Computed values

We ran r²SCAN molecular dynamics on one impact of a neutral 35 eV Ar atom on bare monoclinic HfO2(-111) (incident along the normal, aimed at a point 0.1 Å from the middle of the widest gap between the top atoms, on a line that passes 0.30 Å from O 2.0 Å below the top and 1.78 Å from Hf 1.5 Å below the top, slab at 0 K, depths below the host's highest atom, negative above it) (remark: one trajectory, not a mean) and found that its potential energy change at 28.9 fs is 17.42 eV, its potential energy change at 39.9 fs is 21.24 eV, its potential energy change at 83.1 fs is 21.47 eV, its potential energy change at 115.8 fs is 21.56 eV, its potential energy change at 130.3 fs is 18.72 eV and its potential energy change at 158.8 fs is 19.50 eV.
We ran r²SCAN on r²SCAN+rVV10 geometries on a free-standing Hf0.5Zr0.5O2 slab (parent phase: monoclinic P21/c, orientation: (-111), cation layers: 5) (Hf and Zr in alternate planes, with 1 × (O added as a peroxide) on each face per 44 Å² cell) (remark: not checked against measurements) and found that its surface energy (mean of both faces, relative to the crystal and free O2 at 0 K) is 1.29 J/m^2, its total energy referenced to the bulk monoclinic (P21/c) crystal and isolated O2 molecules at T = 0 K is 354.6 meV per cation, its ΔE per O added as peroxide (from bare film + O2, ΔE < 0 favourable) is 0.263 eV and its abs(E_vac(top face) − E_vac(bottom face)) is 0.03 eV.
When AlB2-type MgB2 (P6/mmm) is calculated with PBEsol (remark: not checked against measurements), the (ħω_p,a)² is 52.4 eV² and the c-axis Drude plasma energy squared is 47.2 eV².
When the gas-phase dissociation Nb(SiH3)Cl4⁺ (rearranged) → Nb(SiH3)Cl3 + Cl⁺ is calculated with ωB97M-V//ωB97X-D3(BJ) (remark: not checked against measurements), the dissociation energy (T = 0 K) is 8.85 eV.
When N on Al's site in wurtzite AlN (P63mc) (charge -1, spin 1/2, about Cs symmetry, nucleus: Al with 4 N at 1.86 to 1.90 Å, 5.4 Å from the atom with the most spin, mean of 2 alike) is calculated with HSE06, the ²⁷Al quadrupolar coupling constant is 2.15 MHz, the asymmetry of the EFG tensor is 0.77 and the Voronoi spin population of the atom is 0.001 electrons.
When the carbon–vacancy pair (V_Si–C_Si) in diamond cubic silicon (charge +1, spin 1/2, about C3v symmetry, nucleus: C with 3 Si at 1.91 Å, part of the defect and with the most spin) is calculated with HSE06 (remark: sensitive to the k-mesh), the principal ¹³C hyperfine coupling constant of smallest magnitude is 22.6 MHz, the middle principal component of the carbon-13 HFC tensor (ordered by magnitude) is 22.6 MHz, the A(¹³C) principal value (largest in magnitude) is 170 MHz and the core polarisation term of the ¹³C isotropic HFCC is -59.0 MHz.
When the elementary step Al(CH3)I2* + * → AlI2* + CH3* on Mo(111) is calculated with rev-vdW-DF2, the aluminum-carbon distance in the activated complex (bond being broken) is 2.77 Å, the ν‡ (magnitude of the imaginary frequency, fixed slab) is 40 cm^-1, the net charge on the adsorbate at the saddle point (Bader partitioning) is -0.55 e and the change in forward activation energy on including zero-point energy is -0.04 eV.
We ran ωB97M-V//PBE0-D3(BJ) on the gas-phase reaction TiEt4 → TiHEt3 + C2H4 (remark: not checked against measurements) and found that its reaction enthalpy ΔH_r at T = 298 K is 130.2 kJ/mol, its Δ_rG (298 K, 1 bar) is 86 kJ/mol, its Δ_rG (500 K, 1 bar) is 55 kJ/mol and its Δ_rG (700 K, 1 bar) is 24 kJ/mol.
We ran binary-encounter-Bethe (BEB) theory on Hartree-Fock orbitals with an ωB97M-V threshold on gaseous CuBr2 (name: copper dibromide) (remark: not checked against measurements; Hartree-Fock's electronic state may differ from DFT's) and found that its electron-impact ionization rate constant (Maxwellian EEDF, T_e = 2 eV) is 3.9e-16 m³/s, its electron-impact ionization rate constant (Maxwellian EEDF, T_e = 3 eV) is 3.1e-15 m³/s, its electron-impact ionization rate constant (Maxwellian EEDF, T_e = 5 eV) is 1.9e-14 m³/s and its electron-impact ionization rate constant (Maxwellian EEDF, T_e = 10 eV) is 8.9e-14 m³/s.
We ran transition-state theory on r²SCAN on r²SCAN+rVV10 geometries on one Kr atom in amorphous sp²-bonded BN (remark: not checked against measurements; the glass is a bond-switching model; uncertain by an order of magnitude or more; a real film may be far more permeable) and found that its common logarithm of the infinite-dilution permeability in mol m⁻¹ s⁻¹ Pa⁻¹ at T = 25 °C (median of 5 supercells) is -100.7, its common logarithm of the infinite-dilution permeability in mol m⁻¹ s⁻¹ Pa⁻¹ at T = 200 °C (median of 5 supercells) is -68.9 and its common logarithm of the infinite-dilution permeability in mol m⁻¹ s⁻¹ Pa⁻¹ at T = 400 °C (median of 5 supercells) is -52.7.
We ran DD-RSH-CAM on Co on Sn's site in rutile SnO2 (P42/mnm) (remark: this method missed its lab check on levels) and found that its luminescence band width at room temperature for capture of an electron by the defect with charge 0 is 0.70 eV.
When the reactant complex of the gas-phase reaction HfCp2Cl2 + Si(NH2)4 → Hf(NHSi(NH2)3)CpCl2 + CpH (singlet; second reactant: a molecular model of an amino group; surface modeled: silicon nitride) is calculated with ωB97X-D3(BJ), the length of the Hf–C bond that is cleaved in the reaction is 2.49 Å, the Hf-C MBO (bond broken on reaction) is 1.89, the length of the H–N bond that is cleaved in the reaction is 1.02 Å, the H-N MBO (bond broken on reaction) is 0.88, the Hf–N separation for the bond created by the reaction is 2.38 Å and the Mayer bond order of the Hf–N bond formed in the reaction is 0.51.
We ran HSE06 on iron incorporated on the silicon sublattice (Fe_Si) in 4H-silicon carbide (4H polytype, charge 0, spin 2, on the hexagonal site of Si, about Cs symmetry, nucleus: C with 3 Si at 1.86 Å and 1 Fe at 1.98 Å, 1.98 Å from the atom with the most spin) and found that its principal ¹³C hyperfine coupling constant of smallest magnitude is 3.23 MHz, its middle principal component of the carbon-13 HFC tensor (ordered by magnitude) is 4.82 MHz, its A(¹³C) principal value (largest in magnitude) is 15.5 MHz and its core polarisation term of the ¹³C isotropic HFCC is -3.33 MHz.
We ran ωB97M-V//ωB97X-D3(BJ) on the ligand redistribution TiI4(g) + Si2H6(g) → TiHI3(g) + SiH3SiH2I(g) (remark: not checked against measurements) and found that its activation enthalpy ΔH‡ at 298 K for the singlet pathway from isolated reactants is 104.2 kJ/mol.
When Zr4Al3 (#191) (0.2 at.% excess Zr) is calculated with r²SCAN + transition-state theory with r²SCAN vibrations (remark: this method missed its lab check on diffusion in compounds; leaves out a mechanism that could be faster; a lower path may exist), the E_a(D_f.u., ∥ c, 300 °C) for net transport of whole formula units, non-tracer is 6.34 eV, the common logarithm of the c-axis net-transport diffusivity (not the tracer value) of whole formula units in cm²/s at 100 °C is -81.3, the common logarithm of the c-axis net-transport diffusivity (not the tracer value) of whole formula units in cm²/s at 300 °C is -51.4, the common logarithm of the c-axis net-transport diffusivity (not the tracer value) of whole formula units in cm²/s at 400 °C is -43.1, the D_0 for net transport of whole formula units (not tracer), ∥ c is 20000 cm²/s and the activation volume of the effective mass-transport diffusion coefficient of complete formula units, non-tracer, ∥ c is 0.51 atomic volumes.
When an interstitial O2 molecule in amorphous In-Ga-Zn oxide (In:Ga:Zn = 3:2:1) (at a site beside a void where it rests at charge 0 as a triplet O2 molecule, with O bonded to In at 2.63 Å, and O bonded to no metal, Fermi level at the conduction band minimum, against O2 gas) is calculated with r2SCAN (remark: a learned potential made the glass; not checked against measurements, and a related check on crystals missed; without dispersion; one site in one model), the defect formation energy, q = 0 is 0.53 eV, the defect formation energy, q = -1 is -0.13 eV and the defect formation energy, q = -2 is -0.11 eV.
We ran RPBE on Ni-site W at the [1-10] symmetric tilt Σ3 (111) grain boundary in CsCl-type NiAl (one solute atom per 0.57 nm²) (remark: not checked against measurements) and found that its change in ideal work of separation per segregant atom, Rice-Wang thermodynamic model, segregant at its most favourable site on either fracture surface (negative if embrittling) is -0.08 eV.
We ran r2SCAN on interstitial O at the metastable form of the coincidence interface of Si-terminated NiSi2(111) with N-terminated TiN(111) (one solute atom per 0.88 nm², matched at 7:12 surface cells, rotated by 10.9°, TiN strained by -2.8% and -2.8%) (remark: this method missed its lab check; an idealized interface, with no sites tried inside the TiN; the clean interface may be only metastable; a lower, rearranged form isn't counted; the fracture surfaces are metastable; a lower, rearranged form on a fracture surface isn't counted; the conductor would break within itself first) and found that its ΔW_sep per solute atom (Rice-Wang), solute on the NiSi2 fracture surface, negative for embrittlement is -0.38 eV and its ΔW_sep (solute on the NiSi2 fracture surface) is -0.07 J/m^2.
When gaseous Rh(acac)(C4H6)⁻ (doublet, anion of: (acetylacetonato)(butadiene)rhodium) is calculated with ωB97X-D3(BJ), the O-Rh-O bond angle is 86 degrees.
We ran r²SCAN-D4//ωB97X-D3(BJ) on the gas-phase dissociative electron attachment e⁻ + MgCl(OtBu) → Mg(OtBu)⁻ + Cl (remark: not checked against measurements) and found that its E_th (thermochemical, 0 K) is 3.58 eV.
When interstitial He atom at a coherent twin interface on the (112) plane of niobium (#229) (after sliding sideways from the ideal structure) is calculated with r2SCAN, the Bader charge of He at the lowest-energy site in the fault is -0.20 e, the shortest interatomic distance from He at its lowest-energy position in the fault is 1.946 Å, the QTAIM charge of He at a site remote from the fault is -0.20 e, the shortest interatomic distance to He at a site far from the fault is 1.966 Å and the ΔV_rel at a site remote from the fault plane is 6.4 Å^3.
We ran r²SCAN+rVV10//rev-vdW-DF2 on the reaction AlH(CH3)Cl* → AlHCl* + CH3* on Al-terminated Al3Ta(110) (remark: the same calculation in rev-vdW-DF2 missed its lab check) and found that its activation energy (E_a) relative to the adsorbed reactant state is 0.84 eV and its E_a,app (from the gas-phase reactant) is -1.37 eV.
When c-CH2CH2CH2CH2CH2 adsorbed on the Si-terminated h-MoSi2(10-11) surface is calculated with detailed balance with unit sticking on rev-vdW-DF2 (remark: this method missed its lab check on binding energies), the log10 k_des(200 °C) in s⁻¹ is 11.6, the log10 k_des(300 °C) in s⁻¹ is 12.2 and the log10 k_des(400 °C) in s⁻¹ is 12.7.
When gaseous Zr(MeCp)⁻ (triplet, anion of: (methylcyclopentadienyl)zirconium) is calculated with ωB97X-D3(BJ), the zero-point energy correction is 3.007 eV.